crystal & space group & functional & cell volume per atom [Å^3/atom] \\
\hline
LaNaRb$_2$Br$_6$ & P2$_1$/c & r2SCAN+rVV10 & 35 \\